Computed values

WO2F [C2/c] by r2SCAN+U and HSE06 → vibrational frequency with the highest IR intensity 649 cm⁻¹, integrated intensity of the strongest infrared absorption band 2308 km/mol, infrared intensity sum 7275 km/mol, maximum polar-mode LO frequency ω_LO 821 cm⁻¹